Computed values

crystal	system	method	remark	result
low-cristobalite SiO2 (101) facet terminated by single silanols at 4.9/nm²	Hf atom (in C6H17HfN2O2; bonded to 2 N and 2 O, and to 2 O of the surface) of the adsorbed product of the step O-Hf(NEtMe)3* + H2O2 → O-Hf(NEtMe)2(OOH)* + HNEtMe (earlier: Hf(NEtMe)4 binds at O-H and loses NEtMe as HNEtMe), adsorbed at an areal density of 0.61/nm²	PBEsol ΔSCF on r2SCAN+rVV10 geometries	its lab check passed, but had no case like this; its calibration, in a metal, may not carry over; the product may have lower forms; less sure for a transition metal in a compound	Hf 4f7/2 core-level binding energy (CLBE, from the surface's pre-adsorption vacuum level, aligned to one measured peak) 20.87 eV
amorphous Al2O3 surface with an OH density of 7.2 nm⁻²	reaction [C2H2N3]* + Mo(CO)6 → [C2H2N3]Mo(CO)5* + CO at a full inhibitor layer of 1,2,4-triazole (bound by triazole + OH* → C2H2N3* + H2O; 2.7 per nm²), less one molecule per cell,, in-plane cell area 1.11 nm²	ωB97M-V//r2SCAN+rVV10	not checked against measurements; an unconfirmed saddle; one patch of a glass that a learned potential made; the slab has a lower form	transition-state energy relative to the separated reactants 0.83 eV; activation energy from the adsorbed state 1.52 eV